Simulation summary

According to optB86b-vdW, a bilayer of BiTeI (Te-Bi-I from the bottom) on BiTeI (I-Bi-Te from the bottom) midway between AcB CbA and AcB AcB stacking (stacking sequence read from the bottom up, capital letters denote anions) (remark: not checked against measurements; sensitive to the choice of valence shells) has a relative energy with respect to AcB CbA stacking of 13.66 meV per unit cell and a vertical separation between the closest atomic planes of neighboring layers of 3.254 Å.

At the DFT-LDA level, a bilayer of SnSSe (S-Sn-Se from the bottom) on SnSSe (Se-Sn-S from the bottom) midway between AcB CbA and AcB AcB stacking (stacking sequence read from the bottom up, capital letters denote anions) (remark: not checked against measurements) shows a relative energy with respect to AcB CbA stacking of 3.67 meV per unit cell and a vertical separation between the closest atomic planes of neighboring layers of 2.903 Å.

At the r²SCAN+rVV10 level, a bilayer of PtSSe (S-Pt-Se from the bottom) on PtSSe (Se-Pt-S from the bottom) with its upper layer shifted 5/6 of the cell's long diagonal from AcB BaC stacking (sites lettered from the bottom, anions in capitals, AcB CbA is at 1/3) (remark: not checked against measurements) shows a relative energy with respect to AcB CbA stacking of 52.87 meV per unit cell and a vertical separation between the closest atomic planes of neighboring layers of 3.325 Å.

At the r²SCAN+rVV10 level, a bilayer of ZrSSe (S-Zr-Se from the bottom) on ZrSSe (Se-Zr-S from the bottom) midway between AcB CbA and AcB AcB stacking (stacking sequence read from the bottom up, capital letters denote anions) (remark: not checked against measurements) shows a relative energy with respect to AcB CbA stacking of 2.27 meV per unit cell and a vertical separation between the closest atomic planes of neighboring layers of 3.148 Å.